[WC] Ni3CoB2 (space group Fmm2), uniaxially strained by -2% along [001]: density of states within about 0.2 eV of the Fermi level = 0.682 states/eV per atom, spin polarisation near the Fermi level = -14.71 %, largest spin moment on one atom = 0.610 μB